compound	case	functional	ΔS of reaction at 1 bar and 298 K [J/(mol K)]	ΣZPE(products) − ΣZPE(reactants) [kJ mol⁻¹]
gas-phase ligand exchange Ru(acac)2(CO)2 + SiH(CH3)3 → RuH(acac)(CO)2 + Si(CH3)3(OC(CH3)(CHC(CH3)(O)))	acac: acetylacetonate	ωB97X-D3(BJ)	44.3	-2.2